DFT results

## (001) La$_2$RhAl$_4$Ge$_2$ surface (space group No. 139)
r2SCAN results
work function: 2.16 eV

## BiMoO4 (space group Cmcm), (102) surface
r2SCAN results
work function: 4.73 eV

## Y5AgTe4 (space group I4/m), (110) surface
r2SCAN+rVV10 results
work function: 3.28 eV

## (111) LaScPt surface (space group No. 129)
r2SCAN+rVV10 results
work function: 3.38 eV

## (10$\bar{1}$2) titanium silicon carbide MAX phase surface
r2SCAN results
work function: 3.51 eV
observed: Ti3SiC2 (P63/mmc): work function 5.07 eV

## (103) Ca$_2$Pd$_3$ surface (space group No. 71)
r2SCAN results
work function: 3.18 eV

## (116) C11b Hf$_2$Cu surface
r2SCAN results
work function: 3.47 eV

## (211) Nb$_3$Si$_2$ surface (space group No. 127)
r2SCAN results
work function: 4.19 eV